cubic Cl6 Cs2 Mn1 Tl1(110) surface in Fm-3m, No. 225, film thickness 7.5 Å
functional: r2SCAN+rVV10
conduction band minimum below the vacuum level: 5.56 eV

elpasolite Rb2NaCrF6(110) surface, film thickness 8.9 Å
functional: r2SCAN+rVV10
conduction band minimum below the vacuum level: 2.47 eV

AgTaO3 in P4/mbm, (101) surface, 9.6 Å film
functional: SCAN+rVV10
conduction band minimum below the vacuum level: 4.12 eV

Sr2CaBN3 in P4/mmm, (110) surface, 5.2 Å film
functional: HISS
conduction band minimum below the vacuum level: 1.33 eV

BaBi2O6 in Fddd, (010) surface, 6.1 Å film
functional: r2SCAN
conduction band minimum below the vacuum level: 4.83 eV

Cs1 S3 Sn1, (110) surface slab, ~7 Å thick, outermost S replaced by Se
functional: HSE06
conduction band minimum below the vacuum level: 2.78 eV

tetragonal Cl2 F1 Rb1(110) surface in P4/mmm, No. 123, film thickness 16.8 Å
functional: r2SCAN
conduction band minimum below the vacuum level: 3.72 eV

monoclinic Be1 P2(001) surface in P21/c, No. 14, film thickness 10.3 Å
functional: HLE17
conduction band minimum below the vacuum level: 5.91 eV

monoclinic I3 In1 Sn1(110) surface in C2/m, No. 12, film thickness 4.3 Å
functional: PBEsol
conduction band minimum below the vacuum level: 3.36 eV

tetragonal ordered Cd0.5Zn0.5S(100) surface in P-4m2, No. 115, film thickness 17.7 Å
functional: r2SCAN
conduction band minimum below the vacuum level: 4.12 eV

monoclinic Cd1 Se2 Te2 Zn3(010) surface in Cm, No. 8, film thickness 8.4 Å
functional: HISS
conduction band minimum below the vacuum level: 3.39 eV

tetragonal Ba2 Bi1 Ca2 S1 Sb1(100) surface in I4mm, No. 107, film thickness 5.2 Å
functional: mBEEF
conduction band minimum below the vacuum level: 1.89 eV

Mg2TaN3 in Cmc21, (100) surface, 5.1 Å film
functional: TASK
conduction band minimum below the vacuum level: 0.66 eV

α-Sn(311) surface in Fd-3m, No. 227, 7.9 Å film with H-terminated surfaces
functional: SCAN+rVV10
conduction band minimum below the vacuum level: 4.02 eV

monoclinic Si1 Te1 in C2, No. 5, atomically thin sheet, 2-layer
functional: MS1
conduction band minimum below the vacuum level: 3.40 eV

monoclinic Ba1 Cr1 O4 Sr1(010) surface in P21/m, No. 11, film thickness 5.8 Å
functional: PBEsol
conduction band minimum below the vacuum level: 2.36 eV

monoclinic F2 Mn1 O1(010) surface in P21/c, No. 14, film thickness 4.9 Å
functional: r2SCAN
conduction band minimum below the vacuum level: 5.68 eV

orthorhombic Ag3 P1 Se4(100) surface in Pmn21, No. 31, film thickness 3.9 Å
functional: PBEsol
conduction band minimum below the vacuum level: 4.16 eV

Ga2AsBi in I-42d, (110) surface, 14.9 Å film
functional: PBEsol
conduction band minimum below the vacuum level: 4.16 eV

rhombohedral As3 B1 Ga4 Sb2(11-20) surface in R3m, No. 160, film thickness 6.0 Å
functional: vdW-DF3-opt2
conduction band minimum below the vacuum level: 4.98 eV

rhombohedral F6 Ti1 Zn1(11-20) surface in R-3, No. 148, film thickness 13.3 Å
functional: HISS
conduction band minimum below the vacuum level: 6.09 eV

CaMg5As4 in P-3m1, (11-20) surface, 6.4 Å film
functional: PBEsol+D3(BJ)
conduction band minimum below the vacuum level: 4.04 eV

TiVO4 in Pmma, (001) surface, 9.4 Å film
functional: HISS
remark: doubtful
conduction band minimum below the vacuum level: 5.44 eV

Cu2SnCl6 in R3, sheet, 4 layers
functional: TASK
remark: doubtful
conduction band minimum below the vacuum level: 4.34 eV

KBaSb in F-43m, (110) surface, 14.4 Å film
functional: LAK
conduction band minimum below the vacuum level: 2.19 eV

orthorhombic Cl1 O3 Pb1 V1(001) surface in Pnma, No. 62, film thickness 10.7 Å
functional: TM
conduction band minimum below the vacuum level: 5.30 eV

BaAl2Si2 in I4/mmm, (101) surface, 4.0 Å film
functional: HSE06
remark: doubtful
conduction band minimum below the vacuum level: 4.57 eV

monoclinic B2 F8 Mg1 in C2/m, No. 12, atomically thin sheet, thickness 1 layer
functional: r2SCAN+D3(BJ)
conduction band minimum below the vacuum level: 1.75 eV

Mg3Bi2 in R-3c, (0001) surface, 8.6 Å film
functional: r2SCAN
conduction band minimum below the vacuum level: 3.35 eV

PbZnSe2 in P63mc, sheet, 1 layer
functional: HSE06
remark: doubtful
conduction band minimum below the vacuum level: 2.23 eV

Lu1 O4 Y1, (010) surface slab, approximately 7 Å thick, indexed in the ordered unit cell, with La on the outermost Lu sites
functional: HSE06
conduction band minimum below the vacuum level: 0.96 eV

HfSnPtSe6 in R3, sheet, 3 layers
functional: optB86b-vdW
conduction band minimum below the vacuum level: 5.06 eV